Calculated properties

a-SiO$_2$ functionalized with OH at 4.1 groups/nm², C atom (in C7H9O2Si; bonded to H and 2 C; one of 5 alike) of the adsorbed product of the step O-SiPh(OMe)2* + H2O → O-SiPh(OH)(OMe)* + MeOH (earlier: SiPh(OMe)3 binds at O-H and loses OMe as MeOH), coverage 0.69 per nm²
functional: r²SCAN ΔSCF on r²SCAN+rVV10 geometries
remark: not checked against measurements; one small patch, and a learned potential made the glass; the surface is metastable, as it has a lower form; the product may have lower forms
core-level C 1s binding-energy shift (relative to C bonded to H and 2 C in gaseous SiPh(OMe)3, a mean over 2 such atoms): -0.31 eV
initial-state part of the C 1s shift (relative to C bonded to H and 2 C in gaseous SiPh(OMe)3, a mean over 2 such atoms): 0.29 eV
final-state (screening) part of the C 1s shift (relative to C bonded to H and 2 C in gaseous SiPh(OMe)3, a mean over 2 such atoms): -0.60 eV

Zn$_2$SnO$_4$ (P$_{4122}$) doped with Ge on 6.25% of the Sn sites (7.7×10²⁰ cm⁻³), periodic array of neutral dopants, at the undoped r2SCAN lattice, no spin-orbit coupling
functional: LAK on r²SCAN geometries
remark: the same calculation in HSE06 missed its lab check
calculated energy gap change due to doping, between the band edges of host character: -0.018 eV

the aqueous cleavage of the Si-N bond of Si(CH2SiH3)(OH)2-NHSiH3 (a cluster model of SiCN) by two HF, 3 further explicit waters, etchant at 1 mol/L, its parts already together, associative path
functional: PBE0-D3(BJ)/SMD//B3LYP-D4
remark: this method missed its lab check; ωB97M-V's Si-N barriers are far below those from measured etch rates
Gibbs free energy barrier at 25 °C (largest rise from the reactants or any preceding minimum): 44.7 kJ/mol
log10 of the per-bond transition state theory rate in s⁻¹ at 25 °C with 1 M preformed etchant complex: 5.0

reaction Ru(EtCp)(dmpd)* + O* → Ru(dmpd)* + cyclo[C(CH2CH3)CHCH(O)CHCH]* on Ru(10-11), dmpd: 2,4-dimethylpentadienyl
functional: optB88-vdW//rev-vdW-DF2
remark: the same calculation in rev-vdW-DF2 missed its lab check; only an estimate, as no saddle converged
E$_a$ relative to separately adsorbed reactants: 1.35 eV

Si (silicon), sulfur–gallium defect pair ($\mathrm{S_{Si}}$–$\mathrm{Ga_{Si}}$), charge 0, spin 1/2, about C3v symmetry, nucleus: Si with 4 Si at 2.35 to 2.37 Å, 3.78 Å from the atom with the most spin, mean of 6 alike
functional: PBEsol on HSE06 geometries
remark: probably depends on the cell's size
Voronoi atomic spin population ρ: 0.013 electrons

amorphous multicomponent oxide with In, Ga and Zn cations in a mole ratio of 4:1:1, In atom (bonded to 6 O; to 5 O without the defect; 2.52 Å from the defect) at interstitial H (charge +1; as a hydroxyl; nearest metals In at 2.5 Å, In at 2.5 Å, In at 2.8 Å, In at 3.0 Å and In at 3.3 Å)
functional: r2SCAN meta-GGA
remark: not checked against measurements; a learned potential made the glass; without the cell's charged background, about 0.2 eV higher per unit of positive charge; with the core hole its sign may differ
initial-state In 1s core-level binding energy shift relative to the In average in the defect-free film: -0.06 eV
initial-state contribution to the In 1s binding energy shift, referenced to the same atom with no defect present: 0.35 eV

amorphous Si$_2$N$_2$O slab with 1.7 NH$_2$, 3.4 OH and 3.4 NH per square nanometre, after adsorbing 5.1 HF per square nanometre, removal of one surface atom as H2O(g), 1.18 nm² cell
functional: rev-vdW-DF2//r²SCAN+rVV10
remark: not checked against measurements; a rebuilt layer, which a real surface needn't reach; an upper bound; one patch of a glass that a learned potential made; the starting surface has a lower form
removal energy at the easiest site found, with any ligands taken from the surface: 1.12 eV

MgO (magnesium oxide), nitrogen–nitrogen defect pair ($\mathrm{N_{O}}$–$\mathrm{N_{O}}$), charge -1, spin 1/2, about D2h symmetry, nucleus: O with 6 Mg at 2.05 to 2.16 Å, 3.02 Å from the atom with the most spin, mean of 4 alike
functional: r²SCAN on HSE06 geometries
¹⁷O quadrupolar coupling constant C$_Q$: 0.59 MHz
Voronoi atomic spin population ρ: -0.001 electrons

BSG (Si$_{30}$B$_8$O$_{72}$, B:Si = 4:15), one H2O molecule, at one cell's bottleneck, in a ring of 8 Si, 2 B and 10 O atoms, centred 2.21 Å from the nearest atom of the undisturbed glass, closest contact H to O 1.86 Å
functional: transition-state theory on r²SCAN+rVV10
remark: not checked against measurements; the glass is a bond-switching model; a lower path may be missing; uncertain by an order of magnitude or more; a real film may be far more permeable
log10 of that cell's dilute-gas permeability in mol/(m s Pa) at 200 °C: -20.7
log10 of that cell's dilute-gas permeability in mol/(m s Pa) at 400 °C: -19.1
log10 of that cell's dilute-gas permeability in mol/(m s Pa) at 900 °C: -17.2

an As vacancy near the interface of Al2O3 on cation-terminated In0.5Ga0.5As(001), 2.0 Å into the In0.5Ga0.5As from interface 1, the upper cation-terminated (001) face of In0.5Ga0.5As against Al2O3
functional: TASK
remark: one site in one model; shallow levels aren't counted; includes a wider rearrangement of the stack
most stable defect charge state with the Fermi energy at the valence-band maximum of In$_{0.5}$Ga$_{0.5}$As: 1 e
stable charge state at the CBM of In$_{0.5}$Ga$_{0.5}$As: -1 e

shorted MIM structure with cobalt-terminated CoAl(001) plates and a (001)-oriented P4mm PbZr$_{0.5}$Ti$_{0.5}$O$_3$ insulator, 16 cation planes thick, ending in (Zr,Ti)O2 below and PbO above, ordered alloy, CsCl-type CoAl strained to fit the film, abrupt single-domain model
functional: LDA on r²SCAN+rVV10 geometries
remark: not checked against measurements; an energy is sensitive to spin
E$_{up}$ − E$_{down}$ per unit area: 0.29 J m⁻²

Si-N bond-breaking reaction in wet etching of silicon nitride (modeled as a Si(NH$_2$)(OH)$_2$-N(SiH$_3$)$_2$ cluster) by aqueous OH⁻ with N(CH$_3$)$_4$⁺, 3 further explicit waters, etchant at 1 mol/L, its parts already together, associative path
functional: r²SCAN-D4/SMD//B3LYP-D4
remark: this method missed its lab check; in ωB97M-V/SMD it lies below a neighboring minimum, so is no barrier from that side
G$_{rel}$ of the 3rd TS (H transfer, T = 25 °C, zero at separated reactants): -7.1 kJ/mol

amorphous multicomponent oxide with In, Ga and Zn cations in a mole ratio of 2:3:1, O atom (neighbours Ga at 1.88 Å (which has 4 O), In at 2.05 Å (5 O), In at 2.36 Å (7 O), In at 2.44 Å (6 O); 2.31 Å from the defect) at an O vacancy (charge +2; the missing O was bonded to 3 In and 1 Ga; nearest metals In at 2.4 Å, In at 2.4 Å, In at 2.5 Å, Ga at 2.6 Å and Ga at 2.6 Å)
functional: r²SCAN ΔSCF
remark: not checked against measurements; a learned potential made the glass; includes a lasting rearrangement of the glass; without the cell's charged background, about 0.2 eV higher per unit of positive charge
XPS chemical shift ΔE$_b$ of the O 1s level relative to its mean in the defect-free film: 0.24 eV

OsAl (space group Pm-3m), vacancy-mediated zirconium diffusion, starting from Zr on Os's site and a vacancy of Os, whose lowest pair has Zr moved to Al's site
functional: optB86b-vdW on r²SCAN geometries
remark: the same calculation in r2SCAN missed its lab check; an upper bound
diffusion activation energy at constant vacancy concentration: 2.74 eV

non-crystalline Ga$_2$O$_3$, O atom (bonded to 3 Ga; 3.54 Å from the defect) at an O vacancy with one H 3.0 Å away (charge -1; as H on metal; the missing O was bonded to 3 Ga; the metals nearest to the vacant site are Ga at 1.5 Å, Ga at 1.8 Å, Ga at 2.3 Å, Ga at 3.2 Å and Ga at 3.5 Å)
functional: LAK on r²SCAN geometries
remark: such values missed their lab check; a learned potential made the glass; metals trap two of the electrons
oxygen-17 quadrupolar coupling C_Q: 5.23 MHz

short-circuited RuO$_2$(100)/Hf$_{0.5}$Zr$_{0.5}$O$_2$(001)/RuO$_2$(100) capacitor with a polar Pca2_1 film and O-terminated electrodes, 8 cation planes thick, ordered alloy, rutile RuO2 strained to fit the film, abrupt single-domain model, polarization counted from cubic fluorite, with 1/2 H added for each outermost cation at its top interface, at the top electrode
functional: RPBE on r²SCAN+rVV10 geometries
remark: the same calculation in r2SCAN+rVV10 missed its lab check; an electrode reconstructed; sensitive to spin; includes any change in the interface's bonding
ΔΦ$_B$ for electrons (P away from electrode − P toward electrode): 0.78 eV

a-Si$_3$N$_4$ surface (4.3 NH$_2$ nm⁻², 4.3 NH nm⁻²), band of the symmetric N-H stretch of NH2 bonded to Si (the lower in wavenumber of 2 such; one mode per cell) at the reacting site after the step N-H* + SiMe3(NMe2) → N-SiMe3* + HNMe2, 1.2 nm² cell
functional: r²SCAN+rVV10
remark: not checked against measurements; one small patch, and a learned potential made the glass; the product may have lower forms
per-cell infrared absorption intensity for light polarized normal to the surface: 1.3 km/mol

Mg replacing Hf near the interface of an amorphous HfO$_2$ layer on amorphous SiO$_2$, 0.2 Å into the amorphous SiO2 from interface 2, at a site bonded to 7 O, Fermi level at the VBM of amorphous HfO2, against hcp Mg and hcp Hf
functional: HSE06 hybrid DFT
remark: one site in one model; a hybrid's energy for a metal is a doubtful reference; not checked against measurements
E^f (q = -1): 7.97 eV

amorphous multicomponent oxide with In, Ga and Zn cations in a mole ratio of 2:1:1, O atom (of a hydroxyl; neighbours Zn at 2.08 Å (which has 4 O), In at 2.17 Å (6 O), Zn at 2.21 Å (6 O); H at 0.972 Å; 0.97 Å from the defect) at interstitial H (charge +1; as a hydroxyl; nearest metals Zn at 2.5 Å, In at 2.6 Å, Zn at 2.7 Å, Ga at 2.9 Å and Zn at 2.9 Å)
functional: HSE06 on r²SCAN geometries
remark: such values missed their lab check; a learned potential made the glass; includes a lasting rearrangement of the glass
oxygen-17 quadrupolar coupling C_Q: -6.09 MHz
EFG asymmetry parameter η: 0.76

Zn$_2$SnO$_4$ (zinc orthostannate) (space group P4$_1$22), molybdenum in an interstitial position
functional: r²SCAN with HSE06 band edges
remark: a lower state may be missing; the guest may have taken a host atom's site; an unsure finite-size correction; such peaks were too low in GaN
photoluminescence peak energy for radiative recombination of a valence-band hole with the defect in charge state +3: 1.03 eV

otherwise clean AlN(10-10), reaction Al(CH3)3(g) + NH2* → NH(Al(CH3)2)* + CH4(g) (exchange with a surface group; the two bonds swap partners) at a surface Al atom, a neighbouring N bears H, 1.23 nm² cell
functional: r²SCAN+rVV10
ZPE correction to the activation barrier, relative to the adsorbed state: -0.14 eV
ΔZPE of the transition state relative to the separated reactants: 0.00 eV
ΔE$_{ZPE}$ of adsorption, prior to reaction: 0.14 eV
ZPE correction to the reaction energy, separated reactants → separated products: 0.04 eV

an extra Sn atom in amorphous La2O3, charge +3, Fermi level at mid-gap, mean over cells' lowest sites
functional: PBEsol on r²SCAN geometries
remark: not checked against measurements; a learned potential made the glass; an electronic state is unsure; the glass settled further in some cells; this method may prefer other sites
solution energy with respect to elemental bulk Sn: 0.71 eV
solution energy (atomic Sn reference): -2.86 eV

non-crystalline InGaZnO$_4$, O atom (bonded to 1 In and 3 Zn; 2.86 Å from the defect) at an O vacancy holding one H (charge -1; as H on metal; the missing O was bonded to 1 Ga and 3 Zn; nearest metals Zn at 1.6 Å, Zn at 1.8 Å, Ga at 1.9 Å, Zn at 2.0 Å and In at 3.4 Å)
functional: r2SCAN meta-GGA
remark: such values missed their lab check; a learned potential made the glass; metals trap two of the electrons, and in HSE06 such forms are almost never as stable as charge +1
oxygen-17 quadrupolar coupling C_Q: -1.91 MHz
EFG asymmetry parameter η: 0.76

Nb2N (space group P-31m), Cl migration by the interstitial mechanism, at rest Cl takes a site of N and pushes that atom out, in the fastest direction, within the (001) plane
functional: PBEsol + harmonic transition-state theory on rescaled r²SCAN geometries and vibrations
remark: not checked against measurements; the lowest interstitial has a host atom off its site, which may take a high barrier to reach; in the undisturbed crystal it would dissolve less, bind to vacancies more strongly and perhaps move faster; the small cell strains the saddle, raising its energy; most of the impurity would be trapped at vacancies, so a measured diffusivity would be lower; reaching this path from the most stable site may cost more
log₁₀[D(100 °C)/(m² s⁻¹)]: -24.0
log₁₀[D(400 °C)/(m² s⁻¹)]: -16.5
log₁₀[D(800 °C)/(m² s⁻¹)]: -13.1
Arrhenius activation energy E$_a$ of diffusion at 400 °C: 1.24 eV
log10 D$_0$ (D$_0$ in m²/s, T = 400 °C): -7.3